## bare Al(111), ordered monolayer of the phosphonic acid C11H23O3P (R-PO(OH)2 → RPO3H* + ½ H2, R = undec-10-enyl), 4.15 molecules per nm², 2 per cell
optB88-vdW on rev-vdW-DF2 geometries results
remark: not checked against measurements; noisy by about 0.05 eV
work function of the bare surface: 4.21 eV

## clean Ir(111), ordered monolayer of the carboxylic acid C13H26O2 (R-COOH → RCOO* + ½ H2, R = dodecyl), 3.93 molecules per nm², 1 per cell
r²SCAN+rVV10 on rev-vdW-DF2 geometries results
remark: not checked against measurements
work function of the bare surface: 5.63 eV